formula & symmetry & theory & atomic volume [Å^3/atom] \\
\hline
La2SbO2 & I4/mmm & MACE-MPA-0 (machine-learned potential) & 23 \\